Computed values

Task: estimate the PBEsol result for a single tungsten atom on the (111) face of palladium.
Answer: adatom–Pd bond length (shortest) at the lowest-barrier diffusion transition state 2.26 angstrom, adatom height at the transition state of the easiest hop, relative to the clean surface's outermost atom 1.44 angstrom, Bader charge at the transition state of the lowest-barrier hop 0.88 e and magnitude of the adatom's Hirshfeld spin moment at the transition state of the lowest-barrier hop 0.00 μ_B

Q: What does r²SCAN+rVV10 give for a single Mo adatom on one layer of pseudomorphic Pd on Mo(110) (remark: functionals disagree on its spin; the added element's arrangement is assumed)?
A: The shortest distance to an Pd atom at the most stable adsorption site is 2.59 angstrom, the Δz from the clean surface's topmost atom, at the most stable binding site is 1.87 angstrom, the Bader partial charge at the energetically preferred site is 0.53 e and the adatom local spin magnetic moment, magnitude, by Hirshfeld analysis at the energetically most favorable site is 3.72 μ_B.

Task: estimate the r²SCAN+rVV10 result for a single Mo adatom on one layer of pseudomorphic Pd on Ru(0001) (remark: functionals disagree on its spin; the added element's arrangement is assumed).
Answer: adatom–Pd bond length (shortest) at the lowest-barrier diffusion transition state 2.54 angstrom, adatom height at the transition state of the easiest hop, relative to the clean surface's outermost atom 2.09 angstrom, Bader charge at the transition state of the lowest-barrier hop 0.61 e and magnitude of the adatom's Hirshfeld spin moment at the transition state of the lowest-barrier hop 3.92 μ_B